Calculations on [Hg(C$_2$H$_4$NO$_2$)$_2$(H$_2$O)$_2$] in water (distorted octahedral, singlet, ligand bound by 2 amine N and 2 carboxyl O; ligand, in any protonation state: glycinate) with B3LYP-D4/C-PCM with no outer waters yield a d(O–H) of the most positively charged hydrogen of 0.970 Å, a zero-point energy of 486.1 kJ/mol and a coordination number of mercury of 6.

Calculations on a freestanding [100]-oriented nanowire, 1.15 nm in diameter, of Al$_3$Zr (I4/mmm) (D0₂₃ structure, repeat unit Al$_{18}$Zr$_6$ (24 atoms)) with RPBE on rescaled r2SCAN geometries (remark: not checked against measurements) yield an excess energy with respect to bulk at 0 K of 0.653 eV/atom and a surface excess energy based on nominal area at 0 K of 1.71 J/m2.

With r2SCAN meta-GGA, we obtain for an O atom (bonded to 4 Zn at 1.92 to 1.97 Å) in amorphous In-Zn-O with In:Zn = 1:5 (quenched structure 4, no defects) (remark: such values missed their lab check; a learned potential made the glass) an oxygen-17 quadrupolar coupling C_Q of 1.58 MHz and an EFG asymmetry parameter η of 0.12.

With GGA-PBEsol, we obtain for anatase TiO$_2$:La,V (1 La and 1 V at Ti sites, 16-formula-unit cell) (lowest-energy configuration found, zero stress, space group P1, axes of the ideal anatase cell with a ≤ b) (remark: not checked against measurements; the cell is polar, so this may be a frozen ferroelectric's response; includes local shifts around the defects) a point-charge polarization with formal ionic charges of 7.5 μC cm⁻².

With r2SCAN meta-GGA, we obtain for solute Li atoms in Zr (P6$_3$/mmc) (remark: this method missed its lab check) an activation energy for interstitial diffusion at equilibrium, referenced to the most stable site of 1.78 eV.

With PBEsol ΔSCF on r2SCAN+rVV10 geometries, we obtain for a surface Cu atom (bonded to 7 Cu, and to C of the adsorbate; 0.1 Å above the adsorbate-free surface's top heavy atom) beside the adsorbed product of the step AlMe3 → AlMe2* + Me* on bare Cu(110) (coverage 0.93 per nm²) (remark: its lab check passed, but had no case like this; the product may have lower forms) a Cu 2p3/2 binding energy (referenced to the Fermi level, calibrated to one measured line) of 932.54 eV and a Cu 2p3/2 binding energy shift relative to the substrate peak of -0.27 eV.

Calculations on F-43m AlP containing 3.8×10²⁰ cm⁻³ of Te_P defects (1.56% of P sites) (without spin-orbit coupling, periodic arrangement of neutral dopant atoms, undoped bulk r2SCAN cell dimensions) with LAK on r2SCAN geometries (remark: not checked against measurements) yield an electron Fermi energy (E$_F$ − E$_c$) with the donors replaced by host atoms and their electrons compensated by jellium of 0.214 eV.

Calculations on a silver substitutional on arsenic in α-As$_2$Te$_3$ (C2/m) (4i site, CN = 6 (Te), mean d = 2.87 Å) with r2SCAN+rVV10 (remark: this charge state isn't settled) yield a silver Bader net charge at a total defect charge of 0 of 0.16 e, a silver Bader net charge at a total defect charge of -1 of 0.14 e and a silver Bader net charge at a total defect charge of -2 of 0.14 e.